Relaxed structures from a DFT study of the reaction Si-H* + ZrCp(NMe2)3 → Si-Zr(C5H5)(NMe2)2* + HNMe2 (ligand exchange on a hydrogen-ended surface) on Si0.5Ge0.5(100)-(2×1), with one H on each dimer atom

They can include metastable forms and reference structures, such as a clean host or a free molecule. Learned potentials proposed many of the starting structures, and made any amorphous part.

A slab (C9Ge28H40N2Si28Zr), relaxed in r2SCAN+rVV10 with the first 32 atoms held:
108
Lattice="11.0667 0 0 0 11.0667 0 0 0 30" pbc="T T F"
H 3.598 0.842 6.015
H 9.121 0.841 6.006
H 4.704 1.916 6.021
H 10.257 1.954 6.036
H 0.807 3.582 6.037
H 6.372 3.599 6.017
H 1.93 4.685 6.029
H 7.483 4.721 6.046
H 9.133 6.326 6.044
H 3.584 6.371 6
H 4.724 7.488 6.036
H 10.237 7.505 6.044
H 0.831 9.102 6.049
H 6.342 9.119 6.042
H 1.928 10.234 6.017
H 7.467 10.225 6.018
Ge 2.767 0 6.959
Ge 8.3 0 6.959
Si 0 2.767 6.959
Ge 5.533 2.767 6.959
Ge 2.767 5.533 6.959
Si 8.3 5.533 6.959
Si 0 8.3 6.959
Si 5.533 8.3 6.959
Si 1.383 1.383 8.343
Ge 6.917 1.383 8.343
Si 4.15 4.15 8.343
Ge 9.683 4.15 8.343
Si 1.383 6.917 8.343
Si 6.917 6.917 8.343
Ge 4.15 9.683 8.343
Ge 9.683 9.683 8.343
Si 2.721 2.81 9.675
Si 0.05 5.509 9.703
Ge 5.529 5.534 9.725
Ge 2.755 8.278 9.74
Si 8.262 8.301 9.686
Si 5.548 11.047 9.712
Ge -0.001 0.045 9.766
Ge 8.335 2.742 9.785
Ge 4.115 1.387 10.979
Ge 9.667 6.896 10.984
Si 1.363 4.125 11.143
Si 6.94 4.167 11.058
Si 1.397 9.694 11.06
Si 9.723 1.412 11.232
Ge 4.147 6.914 11.227
Ge 6.909 9.667 11.159
Ge 5.543 2.772 12.352
Si 8.283 5.548 12.36
Ge 0.005 8.293 12.366
Si 2.765 11.063 12.352
Si 0.028 2.782 12.608
Ge 2.7 5.496 12.635
Si 5.539 8.302 12.621
Ge 8.349 11.062 12.615
Si 1.459 1.287 13.839
Si 6.989 6.85 13.833
Si 4.087 9.768 13.807
Ge 6.841 1.435 13.918
Ge 4.226 4.076 13.925
Ge 9.65 4.302 13.885
Si 9.788 9.6 13.869
Ge 1.223 6.934 13.994
Si 0.521 10.548 15.041
Si 5.018 0.433 15.084
Ge 3.302 2.16 15.123
Ge 7.772 3.338 15.133
Si 6.056 5.082 15.089
Ge 8.812 7.793 15.088
Ge 2.281 8.852 15.083
Si 10.511 6.026 15.368
H 10.488 2.169 16.265
H 8.3 8.317 16.446
H 5.36 0.023 16.48
H 0.602 3.453 16.533
H 5.706 5.482 16.489
H 2.71 8.62 16.542
H 0.166 10.871 16.456
H 2.952 2.498 16.579
H 8.133 3.028 16.6
C 0.066 2.619 17.034
H 0.835 1.891 17.317
H 7.822 6.465 17.672
H 3.101 6.663 17.9
Zr 10.717 5.071 18.046
H 8.976 1.524 18.219
N 10.377 3.094 18.171
H 1.502 7.33 18.202
H 3.499 4.251 18.323
H 9.823 8.083 18.431
N 1.646 5.244 18.459
C 8.504 6.286 18.489
C 2.215 6.573 18.543
C 9.698 2.035 18.871
H 2.143 3.246 18.868
C 2.581 4.244 18.927
C 9.563 7.141 18.894
H 10.412 1.278 19.222
H 7.826 4.325 19.265
C 8.499 5.166 19.34
H 2.52 6.824 19.571
H 9.165 2.429 19.736
H 2.873 4.429 19.971
C 10.206 6.545 20.001
C 9.562 5.31 20.264
H 11.054 6.945 20.537
H 9.833 4.609 21.04
